DFT results

At the LAK on r2SCAN geometries level, a Ga atom (bonded to 4 O; 3.84 Å from the defect) at an O vacancy holding one H (charge -1; as H on metal; the missing O was bonded to 3 Ga; nearest metals Ga at 1.7 Å, Ga at 1.9 Å, Ga at 2.1 Å, Ga at 3.1 Å and Ga at 3.3 Å) in Ga₂O₃ with an amorphous structure (remark: such values missed their lab check; a learned potential made the glass; metals trap two of the electrons; includes a lasting rearrangement of the glass) shows a quadrupole coupling C_Q of ⁷¹Ga of 22.9 MHz.
According to LAK on r2SCAN geometries, a Ga atom (bonded to 4 O; 2.84 Å from the defect) at interstitial H (charge -1; as a hydroxyl; nearest metals Ga at 2.4 Å, Ga at 2.5 Å, Ga at 2.6 Å, Ga at 2.8 Å and Zn at 3.0 Å) in non-crystalline Ga-Zn oxide of metal composition Ga:Zn = 2:1 (remark: such values missed their lab check; a learned potential made the glass; metals trap two of the electrons; includes a lasting rearrangement of the glass) has a quadrupole coupling C_Q of ⁷¹Ga of 16.9 MHz.
At the LAK on r2SCAN geometries level, a Ga atom (bonded to 4 O; 3.02 Å from the defect) at interstitial H (charge -1; as a hydroxyl; nearest metals Ga at 2.5 Å, In at 2.7 Å, In at 2.8 Å, In at 3.0 Å and Ga at 3.0 Å) in amorphous 2:3:1 indium-gallium-zinc oxide (remark: such values missed their lab check; a learned potential made the glass; it may ionize in a larger cell; metals trap two of the electrons, and in HSE06 such forms are almost never as stable as charge +1) shows a quadrupole coupling C_Q of ⁷¹Ga of 10.3 MHz.
According to DFT-r2SCAN, a Ga atom (bonded to 4 O; to 5 O without the defect; 2.42 Å from the defect) at an O vacancy (charge +2; the missing O was bonded to 4 Ga; nearest metals Ga at 2.1 Å, Ga at 2.3 Å, Ga at 2.4 Å, Ga at 2.7 Å and Ga at 3.1 Å) in amorphous In-Ga oxide (In:Ga = 1:5) (remark: such values missed their lab check; a learned potential made the glass; includes a lasting rearrangement of the glass) has a quadrupole coupling C_Q of ⁷¹Ga of -9.6 MHz and a field-gradient asymmetry η of 0.89.
According to DFT-r2SCAN, a Ga atom (bonded to 4 O; to 5 O without the defect; 2.39 Å from the defect) at an O vacancy (charge 0; the missing O was bonded to 3 Ga; nearest metals Ga at 1.5 Å, Ga at 1.7 Å, Ga at 2.4 Å, Ga at 3.1 Å and Ga at 3.4 Å) in amorphous Ga-Zn oxide (Ga:Zn = 5:1) (remark: such values missed their lab check; a learned potential made the glass) has a quadrupole coupling C_Q of ⁷¹Ga of -25.7 MHz and a field-gradient asymmetry η of 0.85.
At the LAK on r2SCAN geometries level, a Ga atom (bonded to 4 O; 2.55 Å from the defect) at interstitial H (charge -1; as a hydroxyl; nearest metals Ga at 2.6 Å, Ga at 2.7 Å, In at 2.9 Å, Ga at 3.0 Å and Ga at 3.4 Å) in InGaZnO₄ with an amorphous structure (remark: such values missed their lab check; a learned potential made the glass; metals trap two of the electrons, and in HSE06 such forms are almost never as stable as charge +1; includes a lasting rearrangement of the glass; the sign means little, as η is near 1) shows a quadrupole coupling C_Q of ⁷¹Ga of 24.8 MHz.
According to LAK on r2SCAN geometries, a Ga atom (bonded to 5 O at 1.88 to 2.02 Å) in amorphous In-Ga-Zn oxide (In:Ga:Zn = 2:1:2) (defect-free, quenched sample 6) (remark: such values missed their lab check; a learned potential made the glass) has a quadrupole coupling C_Q of ⁷¹Ga of 27.7 MHz.
According to DFT-r2SCAN, a Ga atom (bonded to 4 O; 3.61 Å from the defect) at an O vacancy (charge +2; the missing O was bonded to 2 Ga and 1 Zn; nearest metals Ga at 2.3 Å, Zn at 2.4 Å, Ga at 2.6 Å, Ga at 3.5 Å and Ga at 3.6 Å) in amorphous 1:4:1 indium-gallium-zinc oxide (remark: such values missed their lab check; a learned potential made the glass) has a quadrupole coupling C_Q of ⁷¹Ga of -15.4 MHz and a field-gradient asymmetry η of 0.39.